DFT results

crystal & space group & theory & result \\
\hline
AgInSnTeSe₃ & P1 & PBEsol & bulk modulus 29 GPa \\
KNa$_2$CdH$_5$ & Immm, orthorhombic & r2SCAN+D4 & hole mass (harmonic mean over directions) 0.502 m_e \\